First-principles data

1. Rb$_{4}$IrO$_{4}$ in I4/m, (100) face, 16.3 Å thick film: r2SCAN (remark: not the ground state) surface energy 0.51 J/m2
2. Ru3Pt2Ag in Cm, (010) surface, 6.8 Å film: HSE06 (remark: doubtful: it includes the strain energy of another functional's geometry) surface energy 2.22 J/m2
3. Sr3In4Ge2 in C2/m, (010) surface, 4.6 Å film: WC (remark: doubtful: it includes the strain energy of another functional's geometry) surface energy 0.79 J/m2
4. Ca2AuN in No. 63, (110) facet, 10.3-Å-thick slab: LDA (remark: doubtful: it includes the strain energy of another functional's geometry) surface energy 1.16 J/m2
5. KIrS2 in R3m, (11-20) surface, 5.5 Å film: r2SCAN+SOC (remark: doubtful: it includes the strain energy of another functional's geometry) surface energy 0.93 J/m2
6. NbPt$_{4}$Pd$_{2}$ in C2/m, (110) face, 10.7 Å thick film: HSE12 (remark: doubtful: it includes the strain energy of another functional's geometry) surface energy 1.97 J/m2
7. BaVAsO6 in P312, (11-20) surface, 5.0 Å film: SCAN (remark: doubtful: it includes the strain energy of another functional's geometry) surface energy 0.34 J/m2
8. MgYNi$_{2}$Si$_{2}$ in P$\bar{3}$m1, (11$\bar{2}$0) face, 6.0 Å thick film: LDA (remark: doubtful: it includes the strain energy of another functional's geometry) surface energy 1.74 J/m2